First-principles data

* amorphous InGaZnO4, Zn atom (bonded to 4 O; 3.29 Å from the defect) at an O vacancy (charge 0; the missing O was bonded to 2 In and 2 Ga; nearest metals In at 1.6 Å, Ga at 2.0 Å, Ga at 2.4 Å, In at 2.6 Å and Zn at 2.9 Å): LAK on r²SCAN geometries (remark: such values missed their lab check; a learned potential made the glass) zinc-67 quadrupolar coupling C_Q -16.8 MHz
* amorphous In-Zn mixed oxide with a molar In-to-Zn ratio of 1:3, Zn atom (bonded to 4 O; 3.94 Å from the defect) at an O vacancy holding one H (charge -1; as H on metal; the missing O was bonded to 1 In and 3 Zn; nearest metals In at 1.4 Å, Zn at 1.8 Å, Zn at 2.1 Å, Zn at 2.7 Å and Zn at 3.3 Å): LAK on r²SCAN geometries (remark: such values missed their lab check; a learned potential made the glass; it may ionize in a larger cell; metals trap two of the electrons, and in HSE06 such forms are almost never as stable as charge +1) zinc-67 quadrupolar coupling C_Q 16.5 MHz
* amorphous In-Ga-Zn oxide (In:Ga:Zn = 1:1:4), Zn atom (bonded to 4 O; to 5 O without the defect; 3.02 Å from the defect) at an O vacancy holding one H (charge +1; as H on metal; the missing O was bonded to 4 Zn; nearest metals Zn at 2.0 Å, Zn at 2.0 Å, Zn at 2.0 Å, Zn at 3.0 Å and Zn at 3.4 Å): r²SCAN (remark: such values missed their lab check; a learned potential made the glass) zinc-67 quadrupolar coupling C_Q -5.3 MHz, quadrupolar asymmetry parameter η_Q 0.78
* amorphous Ga-Zn mixed oxide with a molar Ga-to-Zn ratio of 1:1, Zn atom (with a share of the trapped electrons; neighbours O at 1.94, 2.08 and 2.14 Å; nearest metal Zn at 2.49 Å; 3.65 Å from the defect) at interstitial H (charge -1; as a hydroxyl; nearest metals Zn at 2.5 Å, Ga at 2.6 Å, Zn at 2.6 Å, Zn at 2.6 Å and Zn at 2.6 Å): LAK on r²SCAN geometries (remark: such values missed their lab check; a learned potential made the glass; it may ionize in a larger cell; metals trap two of the electrons, and in HSE06 such forms are almost never as stable as charge +1; includes a lasting rearrangement of the glass) zinc-67 quadrupolar coupling C_Q -20.2 MHz, quadrupolar asymmetry parameter η_Q 0.68
* a-InGaZnO (In:Ga:Zn = 3:1:2), Zn atom (bonded to 4 O; to 5 O without the defect; 3.34 Å from the defect) at an O vacancy holding two H (charge 0; as two H on metals; the missing O was bonded to 2 In, 1 Ga and 1 Zn; nearest metals In at 2.1 Å, In at 2.1 Å, Ga at 2.3 Å, Zn at 2.8 Å and Ga at 3.3 Å): HSE06 on r²SCAN geometries (remark: such values missed their lab check; a learned potential made the glass; includes a lasting rearrangement of the glass) zinc-67 quadrupolar coupling C_Q -27.2 MHz
* amorphous In-Zn mixed oxide with a molar In-to-Zn ratio of 1:1, Zn atom (bonded to 4 O at 1.95 to 2.01 Å), quenched sample no. 4, free of defects: LAK on r²SCAN geometries (remark: such values missed their lab check; a learned potential made the glass) zinc-67 quadrupolar coupling C_Q 25.6 MHz
* amorphous In-Ga-Zn oxide (In:Ga:Zn = 1:3:6), Zn atom (bonded to 4 O; 3.30 Å from the defect) at an O vacancy holding one H (charge -1; as H on metal; the missing O was bonded to 1 Ga and 3 Zn; nearest metals Ga at 1.8 Å, Zn at 1.9 Å, Zn at 2.2 Å, Zn at 2.6 Å and Zn at 3.3 Å): HSE06 on r²SCAN geometries (remark: such values missed their lab check; a learned potential made the glass; metals trap two of the electrons, and in HSE06 such forms are almost never as stable as charge +1) zinc-67 quadrupolar coupling C_Q 15.5 MHz